First-principles data

A neutral B interstitial in LaYAl2 [Fm-3m] (32-atom cell) was studied in AM05, where its N(E) within ~0.4 eV of EF equals 0.539 states/eV per atom.

Within HSE12, the (100) surface plane of Mg3 Mn1 O4 [I4/mmm] (film 6.4 angstroms in thickness) (remark: not the ground state) is found to have a net magnetization of 0.62 μ_B/atom.